## Ca2ZnSn in P4/mmm, neutral Sn vacancy, 32-atom cell
r2SCAN+D3(BJ)-ATM results
near-Fermi-level density of states (DOS, window half-width ≈ 0.4 eV): 0.439 states/eV per atom

## tetragonal Fe₈Co in I4/mmm
PET-OMat-S (machine-learned potential) results
formation energy from the elements: -0.02 eV atom⁻¹

## orthorhombic NbRhAs₂ in Pnma, (100) facet, 8.5 Å thick
HSE06 results
remark: doubtful: it includes the strain energy of another functional's geometry
E_surf: 1.78 J/m^2

## rhombohedral PbCd₅Se₆ in R3
PBEsol results
calculated largest gap near EF: 0.493 eV
calculated energy separation between the highest filled and lowest empty states: 0.493 eV